Computed values

## MnAu₂ intermetallic (I4/mmm), neutral Au-on-Mn antisite (Au_Mn), in the manganese-rich limit, using a cell of 27 atoms
DFT-PBE results
formation enthalpy: 0.97 eV

## magnesium cadmium zinc oxide Mg₂CdZnO₄ (P4/mmm), neutral Cd-on-Zn antisite (Cd_Zn), pure-element reservoirs, 32-atom supercell
PBE+D3 results
remark: doubtful: it includes the strain energy of another functional's geometry
formation enthalpy: 0.80 eV